Computed values

crystal & system & method & remark & result \\
\hline
freestanding Hf0.5Zr0.5O2 membrane with (101) faces and 8 cation layers, derived from the polar oIII polymorph (Pca2_1) & polar c axis, layer-by-layer Hf/Zr ordering, 3 adsorbed HCl per face per 37 Å² surface unit cell & r2SCAN+rVV10 & not checked against measurements; it may have no barrier to the lower form; sensitive to the arrangement of H; only metastable & vacuum level on the side the polarization points toward minus that on the opposite side -0.50 eV \\
a free-standing (111) film of 5 cation layers cut from polar orthorhombic (Pca21) ZrO2 & polar axis c, with 2 H2O taken up on each face per 46 Å² cell & r2SCAN+rVV10 & not checked against measurements; it may have no barrier to the lower form; sensitive to the arrangement of H; only metastable & vacuum level on the side the polarization points toward minus that on the opposite side -1.03 eV; ionization energy shift with respect to the bare film (referenced to the bulk band edge, average of both faces) -0.39 eV \\